Simulation summary

Crystal & System & Theory & Remark & ECN of O & d_mean(O), bond length [Å] \\
\hline
Sc-substituted polar orthorhombic Hf0.75Zr0.25O2 with Sc on 12.5% of cation sites and 3.12% of the O sites vacant to compensate it & no applied stress, one SQS realization with cell contents Hf21Zr7Sc4O62 & r2SCAN+rVV10 & - & 3.4 & 2.130 \\
(Ba, W)-codoped t-HfO2 (P42/nmc) with dopants on 6.25% and 6.25% of cation sites, respectively & no applied stress, one SQS realization with cell contents Hf28Ba2W2O64 & r2SCAN+rVV10 & the tetragonal cell is distorted, and is tetragonal only on average & 3.0 & 2.111 \\
polar orthorhombic (Pca21) Hf0.5Zr0.5O2 with Ti on 12.5% of the cation sites & (111) film at -2% biaxial strain, one quasi-random Hf14Zr14Ti4O64 cell & r2SCAN+rVV10 & - & 3.4 & 2.103 \\
(Sr, Nb)-codoped t-ZrO2 (P42/nmc) with dopants on 3.12% and 6.25% of cation sites, respectively & no applied stress, one SQS realization with cell contents Zr29Nb2SrO64 & r2SCAN+rVV10 & - & 3.2 & 2.144 \\